With MACE-MPA-0 (machine-learned potential), we obtain for Al3 B1 N2 P2 (space group No. 115) an arithmetic mean of the Voigt and Reuss shear moduli of 70.18 GPa, a VRH-averaged elastic modulus E of 177.5 GPa, a C11 of 215.9 GPa, a C12 of 50.61 GPa, a C13 of 100.4 GPa and a C33 of 200.2 GPa.
With PET-MAD-S 1.6 (machine-learned potential), we obtain for Ca1 Cl6 Cs2 Ge1 (space group No. 225) an arithmetic mean of the Voigt and Reuss shear moduli of 15.79 GPa, a VRH-averaged elastic modulus E of 39.86 GPa, a C11 of 58.74 GPa, a C12 of 12.61 GPa, a C44 of 12.20 GPa and a ν$_{VRH}$ of 0.263.
Calculations on Ba2 Br2 Hg1 O1 S1 (space group No. 8) with SevenNet-0 (machine-learned potential) yield an arithmetic mean of the Voigt and Reuss shear moduli of 9.50 GPa, a VRH-averaged elastic modulus E of 25.09 GPa, a frequency of the highest optical mode at Γ in the computed cell of 478.9 1/cm, a ν$_{VRH}$ of 0.320, a longitudinal acoustic velocity (polycrystalline average) of 2.685 km/s and an aggregate shear-wave velocity V$_S$ of 1.382 km/s.
Calculations on Ni2 Pt7 (space group No. 162) with MEAM (force field) yield an arithmetic mean of the Voigt and Reuss shear moduli of 68.89 GPa, a VRH-averaged elastic modulus E of 190.2 GPa, a C11 of 377.5 GPa, a C12 of 223.8 GPa, a C13 of 208.0 GPa and a C33 of 358.1 GPa.
With MACE-MPA-0 (machine-learned potential), we obtain for Pb1 Si1 Sn1 (space group No. 164) an arithmetic mean of the Voigt and Reuss shear moduli of 8.74 GPa, a VRH-averaged elastic modulus E of 24.47 GPa, a C11 of 46.50 GPa, a C12 of 30.59 GPa, a C13 of 42.46 GPa and a C33 of 71.65 GPa.
Calculations on Ba2 In2 O5 (space group No. 14) with DFT (PBEsol) yield an arithmetic mean of the Voigt and Reuss shear moduli of 10.85 GPa, a VRH-averaged elastic modulus E of 30.65 GPa, a ν$_{VRH}$ of 0.412, a longitudinal acoustic velocity (polycrystalline average) of 3.902 km/s and an aggregate shear-wave velocity V$_S$ of 1.506 km/s.
With PET-OMAD-S (machine-learned potential), we obtain for Mg3 Y1 (space group No. 221) an arithmetic mean of the Voigt and Reuss shear moduli of 21.64 GPa, a VRH-averaged elastic modulus E of 54.34 GPa, a C11 of 50.45 GPa, a C12 of 30.28 GPa, a C44 of 35.86 GPa and a ν$_{VRH}$ of 0.255.
Calculations on Pt1 Si1 Ti1 (space group No. 189) with DFT (PBEsol) yield an arithmetic mean of the Voigt and Reuss shear moduli of 100.5 GPa, a VRH-averaged elastic modulus E of 259.0 GPa, a ΔE (vs. F$\bar{4}$3m phase) of -46.75 meV atom⁻¹, a ν$_{VRH}$ of 0.289, a longitudinal acoustic velocity (polycrystalline average) of 5.741 km/s and an aggregate shear-wave velocity V$_S$ of 3.127 km/s.
With revPBE0, we obtain for Ge1 Mg2 O6 Si1 (space group No. 12) an arithmetic mean of the Voigt and Reuss shear moduli of 91.32 GPa, a VRH-averaged elastic modulus E of 237.2 GPa, a frequency of the highest optical mode at Γ in the computed cell of 793.2 1/cm, a formation energy referenced to the Cmcm phases of MgSiO$_3$ and MgGeO$_3$ of 9.450 meV atom⁻¹, a ν$_{VRH}$ of 0.299 and a longitudinal acoustic velocity (polycrystalline average) of 8.245 km/s.
With PET-OMat-S (machine-learned potential), we obtain for Co3 Ga1 In2 Sc6 (space group No. 65) an arithmetic mean of the Voigt and Reuss shear moduli of 49.93 GPa, a VRH-averaged elastic modulus E of 126.0 GPa, a frequency of the highest optical mode at Γ in the computed cell of 266.3 1/cm, a formation energy referenced to the P4/mmm phases of Sc$_2$CoIn and Sc$_2$CoGa of 9.865 meV atom⁻¹, a ν$_{VRH}$ of 0.262 and a longitudinal acoustic velocity (polycrystalline average) of 5.244 km/s.
With Stillinger-Weber (force field), we obtain for Zn6SeTe5 (space group R3) an arithmetic mean of the Voigt and Reuss shear moduli of 23.61 GPa, a VRH-averaged elastic modulus E of 62.65 GPa, a C11 of 94.03 GPa, a C12 of 45.97 GPa, a C13 of 41.52 GPa and a C33 of 96.29 GPa.
With DFT (PBEsol), we obtain for Au1 Ca2 P1 (space group No. 225) an arithmetic mean of the Voigt and Reuss shear moduli of 35.47 GPa, a VRH-averaged elastic modulus E of 89.11 GPa, a C11 of 131.2 GPa, a C12 of 25.73 GPa and a C44 of 27.07 GPa.
Calculations on Cl2 La2 O1 S3 Sr2 (space group No. 6) with r2SCAN meta-GGA yield an arithmetic mean of the Voigt and Reuss shear moduli of 6.24 GPa, a VRH-averaged elastic modulus E of 16.37 GPa, a ν$_{VRH}$ of 0.312, a longitudinal acoustic velocity (polycrystalline average) of 2.824 km/s and an aggregate shear-wave velocity V$_S$ of 1.477 km/s.
With DFT (PBEsol), we obtain for In1 Li1 Na4 O4 (space group No. 5) an arithmetic mean of the Voigt and Reuss shear moduli of 19.46 GPa, a VRH-averaged elastic modulus E of 52.02 GPa, a frequency of the highest optical mode at Γ in the computed cell of 508.3 1/cm, a formation energy referenced to the C2/m phases of Li$_5$InO$_4$ and Na$_5$InO$_4$ of 29.85 meV atom⁻¹, a ν$_{VRH}$ of 0.337 and a longitudinal acoustic velocity (polycrystalline average) of 4.975 km/s.
Calculations on Cs2 O1 Rb4 Te2 (space group No. 12) with DFT (PBEsol) yield an arithmetic mean of the Voigt and Reuss shear moduli of 8.52 GPa, a VRH-averaged elastic modulus E of 21.55 GPa, a frequency of the highest optical mode at Γ in the computed cell of 252.8 1/cm, a formation energy referenced to the P$\bar{3}$m1 phases of Cs$_6$OTe$_2$ and Rb$_6$OTe$_2$ of 4.284 meV atom⁻¹, a ν$_{VRH}$ of 0.264 and a longitudinal acoustic velocity (polycrystalline average) of 2.483 km/s.
With PET-MAD-S 1.6+D3(BJ) (machine-learned potential), we obtain for Ga1 K1 Sn1 (space group No. 194) an arithmetic mean of the Voigt and Reuss shear moduli of 19.53 GPa, a VRH-averaged elastic modulus E of 47.04 GPa, a C11 of 86.06 GPa, a C12 of 26.75 GPa, a C13 of 8.04 GPa and a C33 of 26.45 GPa.
Calculations on Ru1 Ta2 W1 (space group No. 216) with PET-OMAD-S (machine-learned potential) yield an arithmetic mean of the Voigt and Reuss shear moduli of 102.7 GPa, a VRH-averaged elastic modulus E of 270.7 GPa, a C11 of 379.5 GPa, a C12 of 181.3 GPa, a C44 of 105.2 GPa and a ν$_{VRH}$ of 0.318.
With PET-MAD-S 1.6 (machine-learned potential), we obtain for Cd2 Hg2 Te5 Zn1 (space group No. 8) an arithmetic mean of the Voigt and Reuss shear moduli of 14.31 GPa, a VRH-averaged elastic modulus E of 38.38 GPa, a ν$_{VRH}$ of 0.341, a longitudinal acoustic velocity (polycrystalline average) of 3.017 km/s, an aggregate shear-wave velocity V$_S$ of 1.481 km/s and a Debye temperature derived from elastic moduli of 153.1 K.
Calculations on ordered CaS$_{0.8}$Se$_{0.2}$ (space group No. 139) with DFT (PBEsol) yield an arithmetic mean of the Voigt and Reuss shear moduli of 40.16 GPa, a VRH-averaged elastic modulus E of 98.28 GPa, a C11 of 109.9 GPa, a C12 of 45.61 GPa and a C13 of 22.01 GPa.
With PET-OMAD-S (machine-learned potential), we obtain for TiAuGa (space group F-43m) an arithmetic mean of the Voigt and Reuss shear moduli of 54.45 GPa, a VRH-averaged elastic modulus E of 143.0 GPa, a C11 of 173.0 GPa, a C12 of 104.4 GPa, a C44 of 74.22 GPa and a ν$_{VRH}$ of 0.313.
With PET-OMAD-S (machine-learned potential), we obtain for Cd6 S3 Se1 Te2 (space group No. 156) an arithmetic mean of the Voigt and Reuss shear moduli of 15.14 GPa, a VRH-averaged elastic modulus E of 41.25 GPa, a C11 of 70.54 GPa, a C12 of 42.03 GPa, a C13 of 35.65 GPa and a C33 of 82.07 GPa.
Calculations on Sn1 Ti6 Zn1 (space group No. 200) with PET-OMAD-S (machine-learned potential) yield an arithmetic mean of the Voigt and Reuss shear moduli of 50.11 GPa, a VRH-averaged elastic modulus E of 130.5 GPa, a C11 of 195.7 GPa, a C12 of 66.66 GPa, a C44 of 42.29 GPa and a ν$_{VRH}$ of 0.302.
With PET-OMat-S+D3(BJ) (machine-learned potential), we obtain for K1 Sb1 Sn1 (space group No. 160) an arithmetic mean of the Voigt and Reuss shear moduli of 14.97 GPa, a VRH-averaged elastic modulus E of 36.93 GPa, a C11 of 47.85 GPa, a C12 of 15.90 GPa, a C13 of 10.91 GPa and a C33 of 38.58 GPa.
Calculations on Cd4 S1 Se1 Te2 (space group No. 156) with Stillinger-Weber (force field) yield an arithmetic mean of the Voigt and Reuss shear moduli of 25.12 GPa, a VRH-averaged elastic modulus E of 64.20 GPa, a C11 of 81.21 GPa, a C12 of 31.86 GPa, a C13 of 29.37 GPa and a C33 of 90.29 GPa.